Simulation summary

compound & symmetry & case & method & computed minimum vertical band gap [eV] \\
\hline
Mg2SnSiP4 (100) surface & I-4, No. 82 & 5.8-Å-thick slab & DFT-HSE06 & 1.768 \\